{"formula": "SrCaZnAs2", "sg": "No. 36", "xc": "r2SCAN and r2SCAN+rVV10", "remark": "signs depend on the cell's orientation", "linear electro-optic coefficient r23 [pm/V]": -0.64, "linear electro-optic coefficient r13 [pm/V]": -0.56, "linear electro-optic coefficient r33 [pm/V]": 0.40, "linear electro-optic coefficient r42 [pm/V]": -0.12, "linear electro-optic coefficient r51 [pm/V]": -0.04}
{"formula": "NiSnF6", "sg": "R-3", "xc": "r2SCAN+U", "magnitude of the Ni spin magnetic moment with spin-orbit coupling [μB]": 1.76}
{"formula": "CoMn2Ti2S8", "sg": "No. 12", "case": "at 600 K", "xc": "r²SCAN", "median group velocity of heat-carrying phonons along the direction of highest thermal conductivity [km s⁻¹]": 2.4, "median relaxation time of heat-carrying phonons along the highest-κ direction [ps]": 2.0}
{"formula": "Ba3CoSb2O9", "sg": "P63/mmc", "case": "at 600 K", "xc": "r2SCAN+U", "50% quantile of the κL-weighted phonon frequency distribution for a 100 nm grain size [cm-1]": 81, "90% quantile of the κL-weighted phonon frequency distribution for a 100 nm grain size [cm-1]": 421}
{"formula": "M-fergusonite ErNbO4", "case": "at 600 K", "xc": "r²SCAN", "κ_lat [W m-1 K-1]": 2.8, "lattice thermal conductivity κl in the absence of isotopic disorder [W m-1 K-1]": 2.8, "lattice thermal conductivity at a grain size of 100 nm [W m-1 K-1]": 2.4, "lattice thermal diffusivity αL [mm²/s]": 0.89, "isochoric heat capacity Cv [MJ/(m³ K)]": 3.18, "heat-capacity-weighted anharmonic linewidth (% of frequency)": 5.2}
{"formula": "DySBr", "sg": "No. 59", "xc": "r2SCAN+rVV10", "Dy-projected mean phonon frequency [cm-1]": 108, "S-projected mean phonon frequency [cm-1]": 242, "Br-projected mean phonon frequency [cm-1]": 104}
{"formula": "ordered InAs0.25P0.75", "sg": "No. 215", "xc": "r²SCAN", "thermal expansion contribution to the band gap temperature coefficient at room temperature [meV/K]": -0.08, "implicit (lattice dilation) part of the zero-point bandgap correction [meV]": -23, "thermal expansion contribution to the band gap renormalization at room temperature (including zero-point expansion) [meV]": -34}
{"formula": "BaLu2Te4", "sg": "Pnma", "case": "at 600 K", "xc": "r2SCAN+rVV10", "a-axis phonon thermal conductivity κph [W m-1 K-1]": 0.71, "κ_lat (b axis) [W m-1 K-1]": 1.4, "κL along c [W m-1 K-1]": 0.82}
{"formula": "ZnAlBS4", "sg": "No. 82", "case": "valence-band holes", "xc": "HSE06 + SOC", "600 K Seebeck coefficient when doped to 1e+18 carriers per cubic centimeter [μV K⁻¹]": 780, "600 K Seebeck coefficient when doped to 1e+19 carriers per cubic centimeter [μV K⁻¹]": 582, "600 K Seebeck coefficient when doped to 1e+20 carriers per cubic centimeter [μV K⁻¹]": 385, "600 K Seebeck coefficient when doped to 1e+21 carriers per cubic centimeter [μV K⁻¹]": 198}
{"formula": "CoPtIrO6", "sg": "No. 163", "xc": "r2SCAN+U", "lattice vibrational free energy at 50 K [meV per atom]": 70, "lattice vibrational free energy at 100 K [meV per atom]": 69, "lattice vibrational free energy at 200 K [meV per atom]": 61, "lattice vibrational free energy at 298 K [meV per atom]": 45, "lattice vibrational free energy at 600 K [meV per atom]": -37, "lattice vibrational free energy at 1000 K [meV per atom]": -200}
{"formula": "AgCd2GaS4", "sg": "No. 31", "xc": "r2SCAN + SOC", "undoped Seebeck coefficient at 900 K in the density-of-states scattering model [μV K⁻¹]": -862}
{"formula": "Ca2ZnSbN", "sg": "No. 123", "xc": "HSE06 + SOC", "undoped Seebeck coefficient at room temperature in the density-of-states scattering model [μV K⁻¹]": -7, "undoped Seebeck coefficient at 600 K in the density-of-states scattering model [μV K⁻¹]": -29, "undoped Seebeck coefficient at 900 K in the density-of-states scattering model [μV K⁻¹]": -35}